Computed values

Crystal, Symmetry, System, Method, Remark, Result, observed
wurtzite AlP, P6_3mc, "(10-10) facet, 10.0 Å thick film", DFT (r2SCAN), -, VBM depth below vacuum 5.93 eV, -
low cristobalite (SiO2), -, "(001) facet, 7.0 Å thick film", PBE+D3(BJ), -, calculated band gap 3.52 eV, bulk SiO2 (phase not stated): band gap 9.0 eV (indirect)
triclinic Ga10AlInP10As2, P1, "point defect As_i⁰, 24-atom host supercell", DFT (PBE), doubtful, net spin magnetisation per cell 0.283 μB; maximum spin magnetic moment on a single atom 0.107 μB, -
tetragonal MgCdS2, P4/mmm, "(110) facet, 8.0 Å thick film", DFT (PBEsol), -, average distance from each atom to its closest neighbor 2.600 angstrom; slab thickness d between the centres of the outermost atoms 5.532 angstrom; shortest interatomic contact 2.485 angstrom, -
monoclinic W3MoS6O2, Cm, -, PBE+D3(BJ), -, crystallographic density Dx 7.391 g/cm3; average distance from each atom to its closest neighbor 2.234 angstrom; lattice parameter a 24.62 angstrom; lattice constant b 3.069 angstrom; c lattice constant 5.289 angstrom; conventional unit cell angle β 101.4 °, -
trigonal AlSb, P3m1, "point defect Al_Sb⁰, +1% biaxial strain in the (0001) plane, 36-atom supercell", SCAN, "doubtful: the moment doesn't fit the electron count, so bands are partly filled on this k-mesh", calculated widest band gap in the vicinity of the Fermi level 0.675 eV; calculated ε(lowest unoccupied) − ε(highest occupied) 0.000 eV, "undoped AlSb (zincblende, F-43m): band gap 1.63 eV"
orthorhombic Y2Mn2AlSb, Amm2, -, DFT (PBEsol), -, magnetization M 0.91 μB per atom, -
Ni6AuCu2Sn3, P-3m1, "(10-10) surface, 10.9 Å film", r²SCAN+rVV10, -, electronic density of states near the Fermi level (within about 0.2 eV) 0.585 states/eV per atom, -
HfGeO4, Cmmm, "(100) surface, 6.5 Å film", HSE06@PBE, -, calculated band gap 3.41 eV, -
wurtzite GaP, P6_3mc, "(11-20) facet, 5.8 Å thick film", DFT (PBEsol), -, VBM depth below vacuum 5.71 eV, GaP (F-43m): ionisation energy 5.86 eV
cubic NaSi2, P4_132, "point defect Va_Na⁰, sodium-rich, 24 atoms/cell", DFT-LDA, doubtful: it includes the strain energy of another functional's geometry, E_form 1.98 eV, -
orthorhombic W3GeSi5, Imm2, -, PET-MAD-S 1.6 (machine-learned potential), -, shear modulus (VRH average) 167.4 GPa; E_VRH 391.4 GPa, -